Computed values

Cr₃Si₄ in I4/mmm / GGA-PBEsol / bulk elastic modulus: 197 GPa
PbEr₂C in P6₃/mmc / r²SCAN / bulk elastic modulus: 85 GPa
Y5Si2Te2 in Cmce / r²SCAN / bulk elastic modulus: 61 GPa
Mn5Ni8Sn3 in R-3m / r2SCAN+rVV10 / bulk elastic modulus: 156 GPa
Hf2Nb2C3 in R-3m / GGA-PBEsol / bulk elastic modulus: 241 GPa
Zr₂InTe₄ in P2/m / r²SCAN / bulk elastic modulus: 26 GPa
InBiS₂ in P2₁/m / r2SCAN+rVV10 / bulk elastic modulus: 47 GPa
Zr₂CaN₃ in Pnma / r²SCAN / bulk elastic modulus: 196 GPa
ZrAgBe in Cmcm / r²SCAN / bulk elastic modulus: 119 GPa
HfLu₃N₄ in Cmmm / r²SCAN / bulk elastic modulus: 212 GPa
Ni2P in P-62m / r²SCAN / bulk elastic modulus: 209 GPa
TmSm₃O₆ in R3̄ / r2SCAN+rVV10 / bulk elastic modulus: 150 GPa